First-principles data

diffusion of Ag along the fcc Cu Σ5 (310)[001] symmetric tilt GB; GGA-PBEsol (remark: the same calculation in r2SCAN missed its lab check); segregation energy from its most stable site in bulk Cu (negative if bound) -0.77 eV